Relaxed structures from a DFT study of Na on Al's site at the threading screw (c-type) dislocation in AlN (P63mc)

They can include metastable forms and reference structures, such as a clean host or a free molecule. Learned potentials proposed many of the starting structures, and made any amorphous part.

The defect in the dipole's cell (Al335N336Na, charge +2), relaxed in r2SCAN:
672
Lattice="17.0646 -18.8737 2.4891 20.2065 18.8737 -2.4891 0 0 9.9566" pbc="T T T"
N 26.64 11.676 -1.408
N 17.341 11.724 -1.328
N 15.745 14.463 -1.3
N 20.441 11.706 -1.198
N 23.545 11.693 -1.228
N 18.866 14.434 -1.077
Al 14.227 9.901 -1.035
N 21.988 14.408 -1.034
Al 26.669 9.876 -0.864
Al 15.801 7.23 -0.835
Al 17.338 9.909 -0.774
Al 15.759 12.605 -0.842
N 20.421 17.114 -0.766
Al 18.896 7.2 -0.656
Al 25.116 7.184 -0.744
Al 20.447 9.893 -0.653
Al 23.559 9.885 -0.686
Al 25.116 12.576 -0.667
Al 17.349 4.508 -0.569
Al 22.006 7.19 -0.625
Al 18.884 12.599 -0.615
Al 22.002 12.584 -0.565
Al 20.453 4.499 -0.479
Al 23.569 4.488 -0.53
Al 17.307 15.303 -0.48
Al 20.441 15.279 -0.368
N 34.315 1.774 -0.165
N 4.91 4.509 -0.103
Al 1.795 0.883 0.117
Al 4.896 0.884 0.101
N 7.98 4.619 0.091
Al 14.119 -0.923 0.192
Al 26.582 -0.914 0.23
Al 7.94 0.93 0.25
Al 35.944 0.871 0.193
N 9.334 2.077 0.169
Al 29.58 -1.171 0.332
N 31.087 1.71 0.317
N 32.813 4.472 0.283
Al 32.771 0.855 0.428
N 9.6 7.215 0.388
Al 15.768 -3.58 0.487
Al 25.08 -3.6 0.474
Al 6.456 3.599 0.482
N 11.159 9.906 0.522
N 11.063 -4.505 0.605
N 29.783 -4.486 0.647
N 11.161 4.51 0.578
Al 11.067 1.501 0.666
N 29.718 4.482 0.733
N 12.711 7.214 0.746
Al 12.665 -3.528 0.824
Al 7.981 6.354 0.798
Al 26.61 -6.322 0.853
Al 28.101 -3.721 0.879
Al 9.451 3.775 0.875
N 28.191 7.178 0.898
N 14.259 9.913 0.867
N 12.876 1.964 1.03
Al 31.307 3.543 1.012
N 26.634 9.869 1.036
N 7.973 -4.49 1.063
N 26.634 4.471 1.134
N 14.285 4.559 1.085
N 15.819 7.22 1.066
N 17.359 9.913 1.127
N 15.807 12.62 1.056
Al 11.13 -6.287 1.187
N 9.556 -1.738 1.228
N 28.232 1.723 1.249
Al 11.12 6.308 1.154
N 18.903 7.189 1.245
N 25.09 7.176 1.154
N 20.45 9.898 1.248
N 23.543 9.89 1.214
N 25.089 12.592 1.236
Al 9.572 -8.995 1.336
Al 29.732 -6.281 1.258
N 17.351 4.478 1.332
Al 29.778 6.283 1.317
N 22 7.181 1.276
Al 12.673 9.002 1.302
N 18.902 12.615 1.285
N 21.996 12.602 1.335
N 4.892 -4.478 1.357
N 31.111 -1.592 1.429
N 20.45 4.473 1.423
N 23.554 4.465 1.372
N 17.361 15.331 1.417
Al 9.562 -3.62 1.517
N 6.422 -1.776 1.536
Al 12.707 3.685 1.548
Al 28.221 8.977 1.481
Al 14.224 11.691 1.461
N 20.452 15.308 1.531
Al 8.014 -6.303 1.561
Al 31.225 -3.522 1.609
N 15.776 1.75 1.567
N 25.12 1.75 1.555
Al 28.212 3.609 1.591
Al 14.238 6.347 1.563
Al 26.664 6.291 1.649
Al 15.787 9.009 1.612
N 3.337 -1.769 1.685
N 34.305 -1.703 1.685
N 18.891 1.768 1.654
N 22.008 1.765 1.659
Al 25.106 8.977 1.724
Al 26.652 11.648 1.674
Al 17.341 11.687 1.748
Al 17.335 6.298 1.803
Al 18.892 8.99 1.795
Al 22.001 8.985 1.834
Al 23.555 11.679 1.849
Al 15.804 14.355 1.753
Al 6.465 -3.611 1.924
Al 29.745 0.954 1.924
Al 15.775 3.608 1.902
Al 20.445 6.292 1.904
Al 23.555 6.286 1.857
Al 20.448 11.684 1.877
N 17.31 -0.93 1.977
N 20.442 -0.925 1.958
N 23.572 -0.934 1.977
N 1.789 0.925 2.016
N 4.896 0.93 2.006
Al 25.113 3.594 1.951
Al 18.903 14.376 2
Al 22.008 14.374 2.043
Al 3.353 -3.602 2.089
N 14.099 -0.977 2.111
N 26.696 -0.957 2.094
N 29.814 -0.93 2.118
N 7.945 0.942 2.115
N 35.939 0.941 2.085
Al 18.887 3.6 2.061
Al 21.999 3.596 2.075
N 18.877 -3.611 2.243
N 22 -3.611 2.248
Al 7.88 -0.885 2.226
Al 10.669 -0.713 2.202
Al 14.141 0.946 2.177
Al 26.631 0.892 2.221
Al 4.892 -0.911 2.347
Al 17.321 0.91 2.321
Al 20.439 0.909 2.348
Al 23.552 0.906 2.33
N 32.774 0.995 2.341
Al 20.475 17.068 2.307
N 18.859 -14.38 2.354
N 20.432 -6.294 2.423
N 15.754 -3.62 2.382
N 25.126 -3.619 2.375
Al 1.797 -0.908 2.398
Al 32.786 -0.867 2.448
Al 35.948 -0.897 2.411
N 10.977 1.004 2.43
N 6.472 3.624 2.388
N 15.729 -14.391 2.472
N 17.308 -11.694 2.533
N 20.423 -11.679 2.489
N 18.871 -8.991 2.52
N 21.982 -8.974 2.541
N 17.317 -6.302 2.487
N 23.552 -6.296 2.507
N 23.523 -11.64 2.597
N 15.761 -9.009 2.643
Al 18.875 -1.781 2.646
Al 21.992 -1.782 2.65
N 14.19 -11.695 2.724
N 25.104 -8.982 2.714
N 14.206 -6.343 2.694
N 12.636 -3.684 2.729
N 28.239 -3.664 2.726
Al 15.744 -1.768 2.718
Al 25.104 -1.787 2.744
Al 3.356 1.784 2.692
N 9.555 3.702 2.735
N 8.025 6.332 2.698
N 26.662 -6.301 2.751
Al 6.437 1.788 2.779
Al 17.318 -15.297 2.913
Al 20.422 -15.293 2.87
N 12.64 -9.001 2.904
Al 20.432 -4.476 2.892
Al 34.431 1.794 2.882
N 31.302 3.665 2.906
Al 18.877 -12.595 3.048
N 11.077 -11.694 3.034
Al 17.328 -4.479 2.957
Al 23.54 -4.48 2.962
Al 28.266 -1.818 2.967
Al 9.494 1.855 3.043
Al 4.911 4.489 2.973
Al 14.209 -15.303 3.117
Al 21.973 -12.583 3.08
Al 20.428 -9.884 3.105
Al 18.881 -7.183 3.063
Al 21.977 -7.173 3.079
N 11.082 -6.308 3.088
N 11.161 6.286 3.055
Al 15.774 -12.597 3.168
Al 17.333 -9.898 3.154
Al 23.517 -9.863 3.209
N 9.534 -8.999 3.234
Al 15.789 -7.206 3.196
Al 25.077 -7.185 3.247
N 29.79 -6.254 3.156
Al 14.242 -4.539 3.174
Al 26.634 -4.494 3.225
Al 7.979 4.527 3.222
N 29.742 6.287 3.218
N 12.71 8.983 3.202
Al 14.228 -9.895 3.345
Al 12.725 -1.959 3.312
Al 32.908 4.542 3.334
Al 12.669 -12.592 3.427
N 9.421 -3.727 3.386
N 12.675 3.531 3.446
N 28.193 8.978 3.382
N 14.263 11.687 3.36
Al 26.634 -9.871 3.454
Al 12.678 -7.203 3.487
N 7.955 -6.335 3.461
Al 31.447 1.96 3.517
N 28.126 3.663 3.475
N 14.253 6.281 3.458
Al 9.566 7.196 3.458
N 15.808 8.987 3.511
Al 11.123 -9.897 3.646
Al 28.186 -7.179 3.555
N 31.351 -3.463 3.561
N 26.625 6.3 3.551
N 25.085 8.981 3.625
Al 11.118 9.886 3.601
N 17.365 11.683 3.648
N 26.633 11.664 3.576
N 15.841 14.359 3.642
Al 11.1 -4.515 3.67
Al 29.729 -4.48 3.738
Al 11.077 4.502 3.675
N 17.351 6.275 3.702
N 18.904 8.981 3.696
N 21.997 8.982 3.736
Al 9.566 -7.211 3.848
N 6.425 -3.579 3.834
N 10.962 -1.372 3.797
N 29.717 1.212 3.786
N 15.791 3.567 3.793
Al 29.768 4.513 3.803
N 20.448 6.275 3.805
N 23.541 6.271 3.759
Al 12.664 7.194 3.835
N 20.453 11.693 3.779
N 23.547 11.694 3.751
N 25.087 3.567 3.856
Al 14.223 9.884 3.946
N 18.911 14.397 3.899
N 22.007 14.403 3.945
N 3.337 -3.573 3.989
N 18.892 3.575 3.959
N 21.992 3.572 3.974
Al 28.218 7.197 3.971
N 7.901 -0.867 4.073
N 14.133 0.868 4.091
N 26.594 0.866 4.093
Al 14.202 4.491 4.139
Al 15.777 7.194 4.143
Al 26.662 9.872 4.119
Al 15.792 12.545 4.148
Al 7.967 -4.596 4.179
Al 9.286 -2.055 4.206
N 4.881 -0.876 4.247
N 17.317 0.878 4.214
N 20.437 0.882 4.247
N 23.538 0.878 4.229
Al 12.47 1.769 4.248
Al 28.052 1.96 4.226
Al 26.634 4.552 4.232
Al 25.099 7.202 4.236
Al 17.34 9.879 4.209
N 20.485 17.105 4.21
N 1.802 -0.875 4.296
N 35.989 -0.858 4.302
N 32.885 -0.828 4.335
Al 18.887 7.188 4.322
Al 20.447 9.885 4.326
Al 23.554 9.889 4.293
Al 25.117 12.579 4.313
Al 4.902 -4.506 4.434
Al 17.318 4.495 4.407
Al 23.547 4.497 4.449
Al 21.997 7.191 4.354
Al 18.9 12.573 4.367
Al 22.007 12.581 4.415
N 18.897 -1.81 4.545
N 22.006 -1.808 4.55
Al 20.437 4.497 4.499
Al 17.358 15.245 4.5
N 15.809 -1.825 4.614
N 25.116 -1.814 4.636
N 3.38 1.812 4.593
Al 15.714 1.804 4.587
Al 20.464 15.27 4.611
Al 31.535 -1.966 4.682
Al 6.435 -1.809 4.673
Al 34.475 -1.81 4.74
N 6.516 1.811 4.68
Al 18.868 1.808 4.723
Al 21.987 1.808 4.737
Al 25.089 1.809 4.658
N 17.31 -15.262 4.812
N 20.424 -15.262 4.77
N 20.445 -4.496 4.793
N 28.228 -1.894 4.788
Al 3.357 -1.809 4.769
N 34.463 1.837 4.774
N 18.876 -12.578 4.948
N 17.333 -4.508 4.857
N 23.566 -4.499 4.864
N 9.696 1.861 4.9
N 4.939 4.502 4.876
N 14.198 -15.252 5.009
N 21.987 -12.567 4.981
N 20.436 -9.881 5.006
N 18.885 -7.194 4.964
N 21.997 -7.183 4.98
Al 17.35 -0.882 5.048
Al 20.444 -0.882 5.035
N 15.761 -12.576 5.067
N 17.328 -9.897 5.054
N 23.545 -9.869 5.109
N 15.787 -7.231 5.095
N 25.112 -7.196 5.145
N 14.266 -4.617 5.071
N 26.68 -4.521 5.115
N 12.914 -2.076 5.144
Al 23.547 -0.879 5.054
Al 26.694 -0.919 5.072
Al 1.834 0.887 5.096
Al 4.941 0.882 5.09
N 8.058 4.52 5.113
Al 17.322 -17.087 5.22
N 14.208 -9.886 5.244
Al 14.309 -0.927 5.217
Al 8.13 0.925 5.181
Al 36.026 0.89 5.17
N 32.902 4.583 5.236
N 12.653 -12.552 5.32
Al 18.89 -3.577 5.322
Al 21.991 -3.577 5.323
Al 18.881 -14.391 5.431
N 26.669 -9.882 5.353
N 12.648 -7.211 5.389
Al 15.792 -3.595 5.448
Al 33.009 0.94 5.429
N 31.568 2.039 5.355
N 9.611 7.201 5.356
Al 15.786 -14.384 5.55
N 11.091 -9.897 5.547
N 28.229 -7.199 5.451
Al 20.435 -6.275 5.502
Al 25.09 -3.581 5.457
Al 6.482 3.583 5.476
N 11.153 9.89 5.5
Al 17.338 -11.692 5.611
Al 20.43 -11.684 5.566
Al 18.885 -8.983 5.596
Al 21.978 -8.973 5.621
Al 17.34 -6.285 5.561
Al 23.535 -6.278 5.587
N 11.086 -4.506 5.57
N 29.8 -4.506 5.62
Al 11.185 -1.496 5.647
N 11.182 4.507 5.569
Al 23.516 -11.666 5.684
Al 15.796 -9.002 5.723
N 9.536 -7.207 5.749
Al 29.91 1.423 5.743
N 29.766 4.487 5.71
N 12.708 7.201 5.732
Al 14.24 -11.672 5.8
Al 25.08 -8.984 5.792
Al 14.268 -6.348 5.788
Al 26.631 -6.296 5.822
Al 28.166 -3.548 5.764
Al 9.583 3.533 5.797
Al 8.02 6.298 5.77
N 14.255 9.904 5.844
Al 12.799 -3.771 5.857
N 28.195 7.191 5.873
Al 12.679 -8.994 5.981
N 9.374 -1.96 6.018
N 14.273 4.493 6.021
N 15.811 7.202 6.04
N 26.645 9.891 6.019
N 15.803 12.608 6.048
Al 11.127 -11.678 6.117
N 7.963 -4.554 6.084
N 28.172 1.879 6.094
Al 31.448 3.745 6.059
N 26.643 4.508 6.137
Al 11.117 6.288 6.145
N 25.092 7.192 6.138
N 17.357 9.905 6.108
Al 11.129 -6.302 6.153
Al 29.717 -6.304 6.225
N 12.689 1.742 6.188
N 18.903 7.19 6.224
N 20.451 9.899 6.227
N 23.546 9.899 6.194
N 25.099 12.604 6.212
Al 9.573 -8.994 6.312
N 4.897 -4.472 6.335
Na 29.422 -0.927 6.253
N 17.35 4.483 6.31
Al 29.785 6.303 6.286
N 22.001 7.184 6.256
Al 12.671 8.991 6.281
N 18.9 12.609 6.267
N 21.998 12.605 6.315
N 20.453 4.476 6.401
N 23.558 4.468 6.35
Al 14.214 11.683 6.435
N 17.326 15.298 6.395
Al 9.543 -3.678 6.541
N 31.488 -1.857 6.511
N 15.823 1.779 6.491
Al 12.685 3.622 6.478
Al 14.232 6.304 6.517
Al 28.228 8.991 6.46
N 20.44 15.304 6.51
Al 8.009 -6.342 6.563
Al 31.29 -3.772 6.598
N 34.53 -1.784 6.622
N 6.478 -1.747 6.569
N 25.144 1.75 6.56
N 18.905 1.773 6.625
N 22.016 1.769 6.639
Al 28.221 3.652 6.604
Al 26.666 6.315 6.641
Al 15.781 8.997 6.586
N 3.369 -1.767 6.671
Al 25.111 8.993 6.705
Al 17.333 11.687 6.729
Al 26.674 11.683 6.653
Al 17.336 6.3 6.781
Al 23.558 6.291 6.836
Al 18.892 8.992 6.775
Al 22.003 8.99 6.813
Al 23.562 11.688 6.828
Al 15.747 14.366 6.755
Al 6.474 -3.605 6.904
N 20.455 -0.922 6.937
Al 15.782 3.613 6.88
Al 25.121 3.6 6.931
Al 20.447 6.294 6.882
Al 20.447 11.687 6.857
N 26.751 -0.958 7.009
N 17.35 -0.929 6.955
N 23.571 -0.924 6.954
N 1.82 0.925 6.998
N 4.943 0.932 6.986
Al 18.892 3.604 7.035
Al 18.88 14.379 6.974
Al 22.006 14.38 7.021
N 17.335 -17.057 7.12
Al 3.365 -3.6 7.073
N 14.304 -0.939 7.082
N 35.985 0.923 7.075
N 8.152 0.979 7.103
Al 22.004 3.6 7.055
N 18.888 -3.611 7.223
N 22.003 -3.609 7.225
Al 8.114 -0.944 7.172
Al 11.578 0.725 7.171
Al 14.367 0.889 7.189
Al 26.727 0.924 7.172
N 18.883 -14.373 7.332
Al 4.936 -0.908 7.331
Al 33.107 -0.885 7.32
Al 17.357 0.913 7.295
Al 20.452 0.912 7.325
Al 23.568 0.914 7.31
N 32.937 0.921 7.289
Al 20.442 17.063 7.293
N 15.772 -14.363 7.45
N 20.438 -6.296 7.402
N 15.775 -3.621 7.355
N 25.118 -3.607 7.356
N 11.277 -0.991 7.404
Al 1.832 -0.909 7.384
Al 36.036 -0.917 7.417
N 6.494 3.621 7.372
N 17.325 -11.684 7.512
N 20.438 -11.681 7.468
N 18.88 -8.99 7.498
N 21.991 -8.983 7.521
N 17.326 -6.303 7.463
N 23.554 -6.295 7.487
N 23.549 -11.67 7.581
N 15.771 -8.997 7.623
Al 18.896 -1.781 7.629
Al 21.998 -1.78 7.628
N 14.218 -11.657 7.701
N 25.108 -8.989 7.69
N 14.222 -6.328 7.688
N 26.664 -6.308 7.715
N 12.692 -3.697 7.717
N 28.228 -3.589 7.677
Al 15.814 -1.784 7.739
Al 25.104 -1.765 7.682
Al 3.384 1.785 7.668
Al 6.509 1.771 7.715
N 9.611 3.687 7.703
N 8.039 6.343 7.662
Al 20.444 -15.292 7.848
Al 17.345 -15.286 7.892
N 12.645 -8.988 7.882
Al 17.34 -4.484 7.933
Al 20.438 -4.478 7.871
Al 23.537 -4.477 7.942
N 29.765 0.73 7.913
Al 34.463 1.786 7.89
N 31.303 3.541 7.936
Al 18.889 -12.591 8.027
N 11.094 -11.674 8.019
Al 18.887 -7.183 8.042
Al 12.753 -1.849 8.018
Al 4.923 4.483 7.954
N 11.166 6.309 8.046
Al 14.257 -15.264 8.083
Al 15.791 -12.579 8.145
Al 21.986 -12.59 8.062
Al 17.34 -9.891 8.134
Al 20.434 -9.886 8.084
Al 21.982 -7.178 8.057
N 11.086 -6.281 8.055
N 29.754 -6.291 8.125
Al 23.528 -9.881 8.186
N 9.538 -8.979 8.214
Al 15.799 -7.199 8.184
Al 25.078 -7.19 8.219
Al 14.269 -4.521 8.202
Al 26.625 -4.501 8.158
Al 28.023 -1.833 8.155
Al 8.007 4.542 8.152
N 29.745 6.249 8.186
N 12.715 8.999 8.18
Al 14.239 -9.873 8.327
Al 31.338 1.704 8.319
Al 9.523 1.963 8.292
N 12.827 3.731 8.348
N 14.258 11.701 8.333
Al 12.709 -12.537 8.413
Al 26.631 -9.888 8.432
N 9.57 -3.524 8.44
Al 31.249 -1.854 8.429
Al 32.902 4.473 8.354
N 14.293 6.339 8.418
Al 9.569 7.203 8.442
N 28.197 8.965 8.36
Al 12.681 -7.19 8.46
Al 28.168 -7.201 8.539
N 7.993 -6.276 8.459
N 31.282 -3.684 8.461
N 29.687 -0.702 8.494
N 28.212 3.506 8.502
N 26.651 6.257 8.538
N 15.816 9.013 8.486
Al 11.126 -9.88 8.628
Al 11.149 4.517 8.634
N 25.094 8.973 8.604
Al 11.122 9.893 8.58
Al 11.171 -4.495 8.667
Al 29.671 -4.534 8.713
N 17.363 6.288 8.683
N 23.551 6.265 8.735
N 18.901 8.996 8.676
N 21.998 8.985 8.714
Al 9.582 -7.189 8.839
N 6.451 -3.563 8.796
N 11.285 1.382 8.769
N 25.109 3.548 8.826
N 15.824 3.582 8.789
Al 29.792 4.477 8.802
N 20.455 6.279 8.783
Al 12.681 7.212 8.801
N 18.912 3.576 8.936
N 3.345 -3.571 8.971
N 14.347 0.872 9.036
N 22.008 3.571 8.953
Al 28.229 7.18 8.956
Al 8.044 -4.487 9.137
N 8.112 -0.864 9.088
N 26.727 0.819 9.091
Al 14.284 4.599 9.137
Al 9.775 -1.768 9.25
N 32.748 -0.995 9.173
N 4.923 -0.876 9.225
N 17.373 0.879 9.195
N 20.464 0.88 9.225
N 23.578 0.873 9.206
Al 12.963 2.06 9.173
Al 26.681 4.48 9.203
N 1.788 -0.883 9.283
N 35.916 -0.895 9.313
Al 28.349 1.748 9.252
Al 4.926 -4.492 9.411
N 18.874 -1.808 9.53
N 21.996 -1.81 9.528
Al 6.532 -1.802 9.589
N 15.732 -1.809 9.642
N 25.1 -1.823 9.59
N 3.34 1.809 9.567
N 6.434 1.826 9.611
Al 15.82 1.811 9.627
Al 25.159 1.79 9.609
N 20.437 -15.261 9.748
Al 3.372 -1.806 9.741
Al 34.328 -1.826 9.726
Al 18.906 1.809 9.709
Al 22.017 1.805 9.713
N 17.32 -15.263 9.793
N 17.309 -4.501 9.836
N 20.434 -4.495 9.772
N 23.553 -4.503 9.842
N 18.876 -12.577 9.927
N 18.874 -7.191 9.944
N 12.546 -1.857 9.877
N 14.208 -15.269 9.986
N 15.759 -12.579 10.046
N 21.991 -12.572 9.962
N 17.319 -9.891 10.034
N 20.432 -9.882 9.985
N 21.99 -7.185 9.957
N 28.044 -2.047 9.981
Al 17.315 -0.88 10.038
Al 20.432 -0.884 10.014
Al 23.534 -0.884 10.031
N 23.542 -9.872 10.084
N 15.76 -7.206 10.082
N 25.1 -7.209 10.119
N 26.644 -4.576 10.059
N 14.187 -4.519 10.093
Al 17.344 -17.088 10.202
N 14.199 -9.895 10.227
N 12.644 -12.603 10.315
N 26.669 -9.878 10.334
Al 18.875 -3.577 10.301
Al 21.982 -3.579 10.304
Al 18.887 -14.39 10.41
N 12.632 -7.206 10.359
N 28.229 -7.19 10.441
Al 15.786 -14.388 10.527
Al 20.431 -11.685 10.545
N 11.089 -9.906 10.526
Al 17.327 -6.279 10.545
Al 20.427 -6.275 10.48
Al 17.333 -11.689 10.59
Al 18.879 -8.981 10.576
Al 21.975 -8.974 10.598
Al 23.528 -6.284 10.564
Al 23.521 -11.667 10.654
Al 15.782 -8.992 10.703
N 9.538 -7.202 10.736
Al 14.231 -11.69 10.784
Al 25.075 -8.99 10.77
Al 14.226 -6.296 10.76
Al 12.674 -8.99 10.961
Al 11.123 -11.694 11.094
N 17.276 -17.074 12.102
